Calculations on V₄SeS₃ [Pm] with PET-OMat-S (machine-learned potential) yield a shear modulus (VRH average) of 75.91 GPa, a modulus of elasticity (Hill average) of 188.5 GPa, a Γ-point frequency of the computational cell's topmost phonon branch of 380.3 cm^-1, a VS–VSe mixing energy (Pnma endmembers as reference) of 11.73 meV/atom, a Poisson's ratio from the Hill-averaged bulk and shear moduli of 0.242 and a polycrystalline longitudinal sound velocity of 6.340 km s⁻¹. Calculations on In₄P₂AsSb [P3m1] with PBEsol yield a shear modulus (VRH average) of 24.70 GPa, a modulus of elasticity (Hill average) of 64.56 GPa, an elastic stiffness coefficient c11 of 89.77 GPa, an elastic stiffness coefficient c12 of 43.00 GPa, an elastic stiffness coefficient c13 of 31.57 GPa and an elastic stiffness coefficient c33 of 109.4 GPa. With PET-OMat-S (machine-learned potential), we obtain for Cd₈SeTe₇ [R3m] a shear modulus (VRH average) of 13.09 GPa, a modulus of elasticity (Hill average) of 34.97 GPa, an elastic stiffness coefficient c11 of 56.51 GPa, an elastic stiffness coefficient c12 of 26.57 GPa, an elastic stiffness coefficient c13 of 23.02 GPa and an elastic stiffness coefficient c33 of 60.68 GPa. Calculations on PtPdNi₂ [R3̄m] with EAM (force field) yield a shear modulus (VRH average) of 55.68 GPa, a modulus of elasticity (Hill average) of 151.6 GPa, an elastic stiffness coefficient c11 of 263.4 GPa, an elastic stiffness coefficient c12 of 141.6 GPa, an elastic stiffness coefficient c13 of 135.4 GPa and an elastic stiffness coefficient c33 of 284.1 GPa. Calculations on GeAsSe [C2/m] with rVV10 yield a shear modulus (VRH average) of 14.00 GPa, a modulus of elasticity (Hill average) of 35.68 GPa and a Poisson's ratio from the Hill-averaged bulk and shear moduli of 0.274. Calculations on Ag3Cu4 [I4mm] with PET-MAD-S 1.6 (machine-learned potential) yield a shear modulus (VRH average) of 38.57 GPa, a modulus of elasticity (Hill average) of 103.7 GPa, an elastic stiffness coefficient c11 of 169.8 GPa, an elastic stiffness coefficient c12 of 70.61 GPa, an elastic stiffness coefficient c13 of 101.9 GPa and an elastic stiffness coefficient c33 of 117.9 GPa. With r2SCAN, we obtain for zinc-blende GeC a shear modulus (VRH average) of 161.5 GPa, a modulus of elasticity (Hill average) of 377.4 GPa, a ΔE_mix vs. Fd3̄m C and Fd3̄m Ge of 311.8 meV/atom, a Poisson's ratio from the Hill-averaged bulk and shear moduli of 0.168, a polycrystalline longitudinal sound velocity of 8.293 km s⁻¹ and a shear sound speed (polycrystalline) of 5.237 km s⁻¹. Calculations on Fe8Co6MnNi [Fmmm] with MEAM (force field) yield a shear modulus (VRH average) of 75.95 GPa, a modulus of elasticity (Hill average) of 202.6 GPa, a Γ-point frequency of the computational cell's topmost phonon branch of 302.5 cm^-1, a Fe₄Co₃Ni–Fe₄Co₃Mn mixing energy (Pmmm endmembers as reference) of -7.389 meV/atom, a Poisson's ratio from the Hill-averaged bulk and shear moduli of 0.334 and a polycrystalline longitudinal sound velocity of 6.119 km s⁻¹. With PET-OMat-S (machine-learned potential), we obtain for Ca2HfIr3 [P63/mmc] a shear modulus (VRH average) of 48.46 GPa, a modulus of elasticity (Hill average) of 129.5 GPa, an elastic stiffness coefficient c11 of 213.5 GPa, an elastic stiffness coefficient c12 of 87.34 GPa, an elastic stiffness coefficient c13 of 86.41 GPa and an elastic stiffness coefficient c33 of 238.6 GPa. With PET-MAD-S 1.6 (machine-learned potential), we obtain for Mg6Y6Rh2Ag2ZnAu [P-6] a shear modulus (VRH average) of 23.97 GPa, a modulus of elasticity (Hill average) of 63.63 GPa, an elastic stiffness coefficient c11 of 86.19 GPa, an elastic stiffness coefficient c12 of 39.23 GPa, an elastic stiffness coefficient c13 of 56.32 GPa and an elastic stiffness coefficient c33 of 78.20 GPa. With PET-OMat-S (machine-learned potential), we obtain for Zr₆FeAs₂ [P6̄2m] a shear modulus (VRH average) of 59.30 GPa, a modulus of elasticity (Hill average) of 152.1 GPa, an elastic stiffness coefficient c11 of 192.4 GPa, an elastic stiffness coefficient c12 of 76.39 GPa, an elastic stiffness coefficient c13 of 84.28 GPa and an elastic stiffness coefficient c33 of 174.3 GPa. Calculations on Cd₂Zn₂Se₃Te [R3m] with Stillinger-Weber (force field) yield a shear modulus (VRH average) of 30.94 GPa, a modulus of elasticity (Hill average) of 79.52 GPa, an elastic stiffness coefficient c11 of 105.8 GPa, an elastic stiffness coefficient c12 of 41.93 GPa, an elastic stiffness coefficient c13 of 37.48 GPa and an elastic stiffness coefficient c33 of 109.8 GPa. With LDA, we obtain for CaMg2CdTe4 [I4/mmm] a shear modulus (VRH average) of 30.17 GPa, a modulus of elasticity (Hill average) of 76.41 GPa, an elastic stiffness coefficient c11 of 110.8 GPa, an elastic stiffness coefficient c12 of 24.06 GPa, an elastic stiffness coefficient c13 of 27.33 GPa and an elastic stiffness coefficient c33 of 112.0 GPa. With PET-MAD-S 1.6 (machine-learned potential), we obtain for Ta2NbW2Mo2 [Amm2] a shear modulus (VRH average) of 78.53 GPa, a modulus of elasticity (Hill average) of 204.6 GPa, a Γ-point frequency of the computational cell's topmost phonon branch of 216.7 cm^-1, a Ta₃W₂Mo₂–Nb₃W₂Mo₂ mixing energy (Fmmm endmembers as reference) of -0.953 meV/atom, a Poisson's ratio from the Hill-averaged bulk and shear moduli of 0.302 and a polycrystalline longitudinal sound velocity of 4.389 km s⁻¹. With PET-MAD-S 1.6 (machine-learned potential), we obtain for Ca₂MgPAs [Cmc2₁] a shear modulus (VRH average) of 33.67 GPa, a modulus of elasticity (Hill average) of 82.08 GPa, a Poisson's ratio from the Hill-averaged bulk and shear moduli of 0.219, a polycrystalline longitudinal sound velocity of 5.719 km s⁻¹, a shear sound speed (polycrystalline) of 3.431 km s⁻¹ and a Debye characteristic temperature from elastic data of 389.5 K. With PET-OMat-S (machine-learned potential), we obtain for Hf₂Ni₄ZnAl [P3̄m1] a shear modulus (VRH average) of 61.36 GPa, a modulus of elasticity (Hill average) of 162.6 GPa, an elastic stiffness coefficient c11 of 243.4 GPa, an elastic stiffness coefficient c12 of 122.1 GPa, an elastic stiffness coefficient c13 of 104.3 GPa and an elastic stiffness coefficient c33 of 242.2 GPa. Calculations on Y₂MnFe₃Ge₄ [C222] with SevenNet-0 (machine-learned potential) yield a shear modulus (VRH average) of 25.00 GPa, a modulus of elasticity (Hill average) of 66.63 GPa, a Γ-point frequency of the computational cell's topmost phonon branch of 251.8 cm^-1, an YMn₂Ge₂–YFe₂Ge₂ mixing energy (I4/mmm endmembers as reference) of 6.415 meV/atom, a Poisson's ratio from the Hill-averaged bulk and shear moduli of 0.333 and a polycrystalline longitudinal sound velocity of 3.806 km s⁻¹. Calculations on MgHg₃SeTe₃ [Pmm2] with r2SCAN yield a shear modulus (VRH average) of 14.04 GPa, a modulus of elasticity (Hill average) of 37.83 GPa, a Γ-point frequency of the computational cell's topmost phonon branch of 265.2 cm^-1, a Poisson's ratio from the Hill-averaged bulk and shear moduli of 0.347, a polycrystalline longitudinal sound velocity of 2.969 km s⁻¹ and a shear sound speed (polycrystalline) of 1.438 km s⁻¹. With PET-OMat-S (machine-learned potential), we obtain for Zn3Al2Te6 [R3] a shear modulus (VRH average) of 18.30 GPa, a modulus of elasticity (Hill average) of 45.46 GPa, an elastic stiffness coefficient c11 of 52.14 GPa, an elastic stiffness coefficient c12 of 18.51 GPa, an elastic stiffness coefficient c13 of 12.93 GPa and an elastic stiffness coefficient c33 of 72.78 GPa. Calculations on Fe₃InPb₂ [Cmmm] with PET-OMat-S (machine-learned potential) yield a shear modulus (VRH average) of 38.78 GPa, a modulus of elasticity (Hill average) of 98.65 GPa, a Poisson's ratio from the Hill-averaged bulk and shear moduli of 0.272, a polycrystalline longitudinal sound velocity of 3.549 km s⁻¹, a shear sound speed (polycrystalline) of 1.986 km s⁻¹ and a Debye characteristic temperature from elastic data of 244.1 K. With PET-OMAD-S (machine-learned potential), we obtain for SrAg₂GaSn [Imm2] a shear modulus (VRH average) of 23.55 GPa, a modulus of elasticity (Hill average) of 62.15 GPa, a Poisson's ratio from the Hill-averaged bulk and shear moduli of 0.320, a polycrystalline longitudinal sound velocity of 3.511 km s⁻¹, a shear sound speed (polycrystalline) of 1.808 km s⁻¹ and a Debye characteristic temperature from elastic data of 213.0 K. With MACE-MPA-0 (machine-learned potential), we obtain for InNiF6 [R-3] a shear modulus (VRH average) of 31.67 GPa, a modulus of elasticity (Hill average) of 67.09 GPa, an elastic stiffness coefficient c11 of 63.02 GPa, an elastic stiffness coefficient c12 of -10.12 GPa, an elastic stiffness coefficient c13 of 13.64 GPa and an elastic stiffness coefficient c33 of 77.35 GPa. Calculations on ZrTaCo₂Ni₂ [Imm2] with PET-OMat-S (machine-learned potential) yield a shear modulus (VRH average) of 79.23 GPa, a modulus of elasticity (Hill average) of 208.7 GPa, a Γ-point frequency of the computational cell's topmost phonon branch of 354.9 cm^-1, a ZrTaCo₄–ZrTaNi₄ mixing energy (F4̄3m endmembers as reference) of -4.809 meV/atom, a Poisson's ratio from the Hill-averaged bulk and shear moduli of 0.317 and a polycrystalline longitudinal sound velocity of 5.286 km s⁻¹. Calculations on Ta₅Mo [Cmmm] with PET-OMAD-S (machine-learned potential) yield a shear modulus (VRH average) of 31.70 GPa, a modulus of elasticity (Hill average) of 89.97 GPa, a Γ-point frequency of the computational cell's topmost phonon branch of 198.9 cm^-1, a Poisson's ratio from the Hill-averaged bulk and shear moduli of 0.419, a polycrystalline longitudinal sound velocity of 3.762 km s⁻¹ and a shear sound speed (polycrystalline) of 1.404 km s⁻¹.